Simulation summary

PBE+D3(BJ) predicts that an In_{Hf} center in monoclinic Hf2TiSe6 (space group No. 12) (25% In-doped) has a lattice parameter a of 13.56 Å, a b-axis lattice constant of 3.660 Å, a cell parameter along the c axis of 8.720 Å, an average bond length at the dopant site (6 nearest neighbors) of 2.743 Å and a ΔV/V (per-atom volumes) of 0.885 %.
GGA-PBE gives trigonal LiCl (space group No. 156) a lattice parameter a of 3.923 Å and a cell parameter along the c axis of 6.276 Å.